Simulation summary

DFT-HSE06 gives an O vacancy near the interface of SiO2 on the polar faces of 4H-SiC (1.7 Å into the amorphous SiO2 from interface 2, the C face, (000-1), of 4H-SiC against SiO2, at a site bonded to 2 Si) (remark: one site in one model; a metastable level; this method missed its lab check; includes rebonding) a vertical charge transition level (charge +1 to 0) above the valence-band maximum of 4H-SiC of 3.46 eV, an E(q = 0, geometry of q = +1) − E(q = 0, relaxed geometry) of 2.66 eV and an offset ΔQ of the potential energy minima in the configuration coordinate diagram, +1/0 of 11.1 amu^½ Å.